Computed values

compound; space group; case; functional; remark; result
Bi4WO8Te; P-42m; (102) surface; r2SCAN; may be polar; γ_surf 0.39 J m-2
Cu4ZnTa2SbO12; P1; -; r²SCAN+U; -; "site magnetic moment (max.) 0.69 μB; volume magnetization μ0M 0.00 T; energy of the lowest non-ferromagnetic order relative to the ferromagnetic state -3.7 meV per magnetic atom"
Nb4CN2; I4/mmm; -; r2SCAN; -; heat of formation -0.96 eV atom⁻¹
BaSr2Al2Ge2; Immm; -; r2SCAN; -; r2SCAN resistivity of a square wire of width 8 nm at 300 K 53.0 μΩ-cm
BaZnBr4; Pnna; temperature: 300; Boltzmann equation in PET-MAD, on a structure that the potential relaxed and DFT didn't; -; "directionally averaged lattice contribution to the thermal conductivity at 300 K (MLFF + BTE) 0.45 W/(m K); MLIP-BTE lattice thermal conductivity κL in the best-conducting direction at 300 K 0.52 W/(m K); phonon thermal conductivity κph in the direction where it is lowest, from the Boltzmann equation with an ML potential at 300 K 0.34 W/(m K); κph anisotropy ratio (max/min, 300 K, MLFF + BTE) 1.56; directionally averaged lattice thermal conductivity κL of the isotopically pure crystal at 300 K from the phonon BTE with an ML potential 0.45 W/(m K); mode-averaged relative phonon linewidth ⟨Γ/ω⟩ (MLFF + BTE, 300 K) 5.29 %"
Rb2PdP2; Cmcm; carriers: holes, per-atom: 0.1; r2SCAN; -; "r2SCAN Tc for p-type doping of 0.1 holes per atom 10.4 K; Tc (anisotropic, r2SCAN, 0.1 holes/atom) 11.0 K; λ (r2SCAN, 0.1 holes/atom) 1.66; Allen–Dynes log-average phonon frequency (0.1 holes/atom, r2SCAN) 6.5 meV"
CdAl2SnSb4; I-4; temperature: 300; Boltzmann equation in PET-MAD, on a structure that the potential relaxed and DFT didn't; -; "directionally averaged lattice contribution to the thermal conductivity at 300 K (MLFF + BTE) 10.89 W/(m K); MLIP-BTE lattice thermal conductivity κL in the best-conducting direction at 300 K 11.48 W/(m K); phonon thermal conductivity κph in the direction where it is lowest, from the Boltzmann equation with an ML potential at 300 K 9.72 W/(m K); κph anisotropy ratio (max/min, 300 K, MLFF + BTE) 1.18; directionally averaged lattice thermal conductivity κL of the isotopically pure crystal at 300 K from the phonon BTE with an ML potential 11.07 W/(m K); mode-averaged relative phonon linewidth ⟨Γ/ω⟩ (MLFF + BTE, 300 K) 0.72 %"
Ti3ZnO; Cmcm; -; anisotropic Eliashberg theory in r²SCAN; -; anisotropic Eliashberg Tc (r2SCAN, with any spin-orbit correction) 0.6 K
RuTeSe; Pmn21; -; HSE06; -; net spin moment 0.00 μ_B/atom
LiIn3AlAs3Se2; Imm2; -; r²SCAN+rVV10; -; bulk modulus 51 GPa
ScAl2C2; P-3m1; -; r²SCAN+D4; -; heat of formation -0.46 eV atom⁻¹
Sc3ZnO (100) surface; Pm-3m; -; PBEsol; -; γ_surf 1.45 J m-2
Fr2Cs2Se; R-3m; -; r2SCAN; -; "logarithmic moment ω_log of the Eliashberg spectral function at the r2SCAN level 2.1 meV; λ⟨ω²⟩ 4 meV²"
YTiRuO6; P2_1/m; -; r2SCAN; -; "ρ_calc 4.88 g/cm³; formation energy with respect to competing phases 36 meV/atom; cohesive energy Ec 6.18 eV atom⁻¹"
BaCu2O4; Fmmm; temperature: 300; r²SCAN+U; -; "r2SCAN+U Boltzmann-transport lattice thermal conductivity κl along the highest-κ direction at 300 K 31.17 W/(m K); r2SCAN+U BTE mean phonon thermal conductivity at 300 K neglecting phonon-isotope scattering 14.05 W/(m K); four-phonon contribution to the total scattering rate of heat-carrying phonons at 300 K (BTE, r2SCAN+U) 10.3 %; phonon mean free path at 50% cumulative lattice thermal conductivity at 300 K (BTE, r2SCAN+U) 18.5 nm; lattice thermal conductivity along the a axis at 300 K from the Boltzmann transport equation with r2SCAN+U 6.14 W/(m K); lattice thermal conductivity along the b axis at 300 K (BTE, r2SCAN+U) 4.23 W/(m K)"
Cs2NaAs3O9; R3; -; r2SCAN; -; net spin moment 0.00 μ_B/atom
sulvanite-type copper tantalum selenide; -; -; a fit to the RPA's screening (on r²SCAN's bands); -; inverse screening length μ 1.26 Å⁻¹
Y4Zr3O12; P-1; -; r2SCAN; -; bulk modulus 169 GPa
Li6Mg2CdSi3Te12; I-4; -; r2SCAN; -; heat of formation -0.72 eV atom⁻¹
K2GeH2; P-1; -; r2SCAN; -; net spin moment 0.00 μ_B/atom
ordered In0.5Ga0.5S; P6_3mc; -; HSE06; -; computed Eg 1.95 eV
Rh2B; Pbcn; -; r2SCAN; -; "ρ_calc 10.06 g/cm³; formation energy with respect to competing phases 42 meV/atom; cohesive energy Ec 5.96 eV atom⁻¹; DOS at the Fermi level 0.92 per eV per atom"
HgGeF6; P-1; -; r2SCAN; -; volume 12.1 Å³/atom
Hf5Ir3B (11-22) surface; P6_3/mcm; -; PBEsol; -; γ_surf 2.02 J m-2